[RPBE//rev-vdW-DF2] the reaction AlHBr2* → AlHBr* + Br* on Al-terminated γ-TiAl(110): ETS − EIS, with the adsorbed reactant as initial state = 0.32 eV, saddle-point energy with respect to the gaseous reactant = -1.12 eV